Simulation summary

1. CdHg$_{2}$ZnS$_{4}$ (space group I$\bar{4}$2m): PET-OMAD-S (machine-learned potential) shear modulus (Hill average) 19.72 GPa, Young's modulus (Hill average) 53.56 GPa, elastic constant C11 78.54 GPa, elastic constant C12 55.85 GPa, elastic constant C13 55.37 GPa, elastic constant C33 76.10 GPa
2. Al$_{2}$S$_{3}$ (aluminum sulfide) (space group C2/m): r2SCAN+D3(BJ) mean distance from the Al site to its 4 nearest neighbours 2.258 Å
3. WMo2Ru2 (space group Fmm2): SOGGA11 calculated band gap 0.00 eV
4. CsLiMgS$_{2}$ (space group I$\bar{4}$m2): PBEsol hole mass (harmonic mean over directions) 1.553 m_e, shear modulus (Hill average) 17.98 GPa, Young's modulus (Hill average) 44.45 GPa, elastic constant C11 65.38 GPa, elastic constant C12 10.96 GPa
5. Au$_{4}$Zn (space group I4/mmm): PET-OMat-S (machine-learned potential) (remark: without LO-TO splitting) highest zone-center phonon 160 cm-1
6. PtNiGa (space group P63/mmc): MACE-MPA-0 (machine-learned potential) formation energy -0.46 eV/atom
7. CdSiP2 (space group I-42d), +1.2% uniaxial strain along [110]: RS-DDH calculated smallest direct gap 1.861 eV [observed: unstrained CdSiP2 (I-42d): smallest direct gap 2.65 eV (298 K)]
8. NaLi5Cl3Br3 (space group P1): HSE06 volume 24.2 Å³/atom
9. InAl$_{2}$AsP$_{2}$ (space group P3m1): PET-MAD-S 1.6 (machine-learned potential) bulk modulus 70 GPa
10. Sc$_{3}$InYN$_{5}$ (space group Imm2): PET-OMAD-S (machine-learned potential) volume 12.1 Å³/atom
11. Cd$_{3}$Zn$_{3}$O$_{2}$Te$_{4}$ (space group Cm): r2SCAN density of states within about 0.4 eV of the Fermi level 0.153 states/eV per atom
12. Li3YSc2S3Te3 (space group P31m), -0.8% biaxial strain in the (10-10) plane: HSE06 (remark: without LO-TO splitting) highest zone-center phonon 397 cm-1